- rhombohedral Sr2PtNiO6 [R-3], Pt(Ni)[0], 40-atom cell, from the pure elements: HSE06 (remark: doubtful: it includes the strain energy of another functional's geometry) formation energy 0.1 eV
- tetragonal ordered CuIn1.5Ga0.5 [P-4m2]: LDA density of states within about 0.4 eV of the Fermi level 0.322 states/eV per atom
- TiAl3-type Pd3In [I4/mmm]: WC (remark: doubtful: the average over energy may be far from the value at the Fermi level itself, and can even change the other way) density of states within about 0.4 eV of the Fermi level 0.596 states/eV per atom
- orthorhombic ordered Mg0.5Zn0.5S(010) [Pmc2_1], 6.8 Å film: GGA-PBEsol surface energy 0.6 J/m²
- tetragonal LaBiO4 [I4_1/a]: GGA-PBEsol formation energy -2.1 eV per atom
- Mg4AgGa5 [P4/mmm], (101) surface, 6.0 Å film: HSE06 (remark: doubtful: the cells may differ in a second way, such as a distortion that only some of them made, so their differences needn't come from the stated change) work function 4.1 eV
- MnPt2Al4 [R-3m]: PBEsol+SOC density of states within about 0.4 eV of the Fermi level 0.581 states/eV per atom, largest spin moment on one atom 2.538 μB, largest orbital moment on one atom, in size 0.036 μB
- triclinic ordered ThPbI0.5Br5.5 [P1]: revM06 (remark: doubtful: it includes the strain energy of another functional's geometry) energy of mixing from ThPbI6 and ThPbBr6 in the P-31c structure 1.892 meV/atom